Compound; Method; Remark; Result
NiSi(001) (Pnma)/Cu2O(110) (Pn-3m); r²SCAN+rVV10; -; "shortest distance across 1.72 Å; interface dipole 0.74 eV"
Bi(01-12) (R-3m)/ZnSiN2(010) (Pna21); r²SCAN+rVV10; -; "shortest distance across 2.38 Å; interface dipole -0.82 eV"
CaMoO4(001) (I41/a)/Cu2ZnGeS4(001) (I-42m) interface; r²SCAN+rVV10 with HSE06 band edges; -; "valence offset (film less substrate) -3.59 eV; conduction offset (film less substrate) -0.43 eV"
Pd7Se4(100) (P21212)/GeSb2Te4(0001) (R-3m); r²SCAN+rVV10; this method failed a lab check: work of separation; work of separation 1.02 J/m²
InAs0.4375P0.5625/In0.4375Al0.125Ga0.4375As, (001) orientation, at the in-plane lattice constant of InP; HSE06 + SOC; -; "electron barrier from the first layer into the second 0.063 eV; hole barrier from the first layer into the second -0.122 eV; calculated first layer's gap 0.896 eV; calculated second layer's gap 0.837 eV"
W3Ir on amorphous Al2O3; r²SCAN with HSE06 band edges; "a learned potential made the glass; doubtful"; hole barrier 4.155 eV
BaO2(001) (I4/mmm)/Ta3N5(110) (Cmcm); r²SCAN+rVV10; -; "work of separation 0.69 J/m²; shortest distance across 1.82 Å; interface dipole -1.35 eV"
Li-terminated LiAlO2(101) (γ-LiAlO2 structure)–Sb(0001) interface; r²SCAN+rVV10; this method failed a lab check: a work of adhesion's change between two substrates; "work of separation 0.23 J/m²; work of adhesion (at most twice the metal's surface energy) 0.23 J/m²; contact angle 103 degrees"